Computed values

r2SCAN run on ZrZnSi in Pnma finished: calculated band gap Eg = 0.0 eV